DFT results

the reactant complex of the gas-phase protolysis IrCp(CO)2 + HCOOH → Ir(HCOO)(CO)2 + CpH, singlet
functional: r²SCAN-D4//ωB97X-D3(BJ)
remark: not checked against measurements
enthalpy relative to the separated reactants at 298 K: -34.5 kJ mol⁻¹

the reactant complex of the gas-phase protolysis TiI4 + CH3OH → Ti(CH3O)I3 + HI, singlet
functional: ωB97M-V//ωB97X-D3(BJ)
remark: not checked against measurements
enthalpy relative to the separated reactants at 298 K: -45.0 kJ mol⁻¹

pre-reactive complex for the protonolysis reaction WOCl<sub>4</sub> + CH<sub>3</sub>OH → WO(CH<sub>3</sub>O)Cl<sub>3</sub> + HCl in the gas phase, singlet state
functional: PW6B95-D3(BJ)//ωB97X-D3(BJ)
remark: not checked against measurements
enthalpy relative to the separated reactants at 298 K: -69.4 kJ mol⁻¹

pre-reactive complex for the oxidative addition reaction RhCl(CO) + SiH<sub>2</sub>Cl<sub>2</sub> → RhH(SiHCl<sub>2</sub>)Cl(CO) in the gas phase, S = 1
functional: PW6B95-D3(BJ)//ωB97X-D3(BJ)
remark: not checked against measurements
enthalpy relative to the separated reactants at 298 K: -42.8 kJ mol⁻¹

the reactant complex of the gas-phase protolysis ZnCl2 + N2H4 → Zn(NH2NH)Cl + HCl, singlet
functional: r²SCAN-D4//ωB97X-D3(BJ)
remark: not checked against measurements
enthalpy relative to the separated reactants at 298 K: -103.6 kJ mol⁻¹

pre-reactive complex for the oxidative addition reaction Rh(CH<sub>2</sub>CHCH<sub>2</sub>)(CO) + H<sub>2</sub>O → RhH(CH<sub>2</sub>CHCH<sub>2</sub>)(OH)(CO) in the gas phase, singlet state
functional: PBE0-D3(BJ)//ωB97X-D3(BJ)
remark: not checked against measurements
enthalpy relative to the separated reactants at 298 K: -63.4 kJ mol⁻¹

an intermediate of the gas-phase ligand exchange Ga(CH3)3 + BH3 → GaH(CH3)2 + BH2CH3, singlet, with both the old and the new bonds
functional: PW6B95-D3(BJ)//ωB97X-D3(BJ)
remark: not checked against measurements
enthalpy relative to the separated reactants at 298 K: -117.9 kJ mol⁻¹

intermediate of the gas-phase silylation Rh(CH2CHCHCH2)Cp + SiH4 → Rh(CH2CHCHCH2)(SiH3) + CpH, singlet, whose only reacting bonds are the old Rh-C and the new Rh-Si, off the path
functional: PBE0-D3(BJ)//ωB97X-D3(BJ)
remark: not checked against measurements
enthalpy relative to the separated reactants at 298 K: -29.8 kJ mol⁻¹

product complex of the gas-phase protolysis Rh(C2H4)2Cp + N2H4 → Rh(NH2NH)(C2H4)2 + CpH, singlet state
functional: r²SCAN-D4//ωB97X-D3(BJ)
remark: not checked against measurements
enthalpy relative to the separated reactants at 298 K: 38.1 kJ mol⁻¹

pre-reactive complex for the oxidative addition reaction Ru(CO)<sub>4</sub> + SiH<sub>2</sub>Cl<sub>2</sub> → Ru(SiH<sub>2</sub>Cl)Cl(CO)<sub>4</sub> in the gas phase, singlet state
functional: r²SCAN-D4//ωB97X-D3(BJ)
remark: not checked against measurements
enthalpy relative to the separated reactants at 298 K: -28.1 kJ mol⁻¹

the reactant complex of the gas-phase ligand exchange MoO2Br2 + Al(CH3)3 → MoO2(CH3)Br + Al(CH3)2Br, singlet
functional: PBE0-D3(BJ)//ωB97X-D3(BJ)
remark: not checked against measurements
enthalpy relative to the separated reactants at 298 K: -45.5 kJ mol⁻¹

gas-phase MoO<sub>2</sub>Br<sub>2</sub>···Si(CH<sub>3</sub>)(OSiH<sub>3</sub>)<sub>3</sub> prereaction complex leading to MoO(OSi(OSiH<sub>3</sub>)<sub>3</sub>)(CH<sub>3</sub>)Br<sub>2</sub>, singlet; second reactant: a molecular model of a methyl; surface modeled: a low-k organosilicate
functional: PW6B95-D3(BJ)//ωB97X-D3(BJ)
remark: not checked against measurements
enthalpy relative to the separated reactants at 298 K: -37.0 kJ mol⁻¹

the reactant complex of the gas-phase insertion TaBr5 + SiCl2 → Ta(SiBrCl2)Br4, singlet
functional: r²SCAN-D4//ωB97X-D3(BJ)
remark: not checked against measurements
enthalpy relative to the separated reactants at 298 K: -70.3 kJ mol⁻¹

product complex of the gas-phase protolysis Al(CH3CH(CH3)O)(CH3)2 + HCl → Al(CH3)2Cl + CH3CH(CH3)OH, singlet state
functional: r²SCAN-D4//ωB97X-D3(BJ)
remark: not checked against measurements
enthalpy relative to the separated reactants at 298 K: -132.5 kJ mol⁻¹

product complex of the gas-phase silylation Cu(hfac)(vtms) + SiH4 → Cu(SiH3)(vtms) + Hhfac, singlet; Hhfac: hexafluoroacetylacetone (enol), hfac: hexafluoroacetylacetonate, vtms: vinyltrimethylsilane, SiC5H12
functional: ωB97M-V//ωB97X-D3(BJ)
remark: not checked against measurements
enthalpy relative to the separated reactants at 298 K: 109.9 kJ mol⁻¹

reactant complex of the gas-phase ligand exchange Rh(acac)(cod) + Zn(C2H5)2 → Rh(C2H5)(cod) + Zn(C2H5)(acac), singlet; acac: acetylacetonate, cod: 1,5-cyclooctadiene
functional: ωB97M-V//ωB97X-D3(BJ)
remark: not checked against measurements
enthalpy relative to the separated reactants at 298 K: -41.1 kJ mol⁻¹